formula  space group  system  method  theoretical smallest direct gap [eV]
KH2PO3S  #8  +1% isotropic strain within the (010) plane  GW (G0W0@PBE)  7.387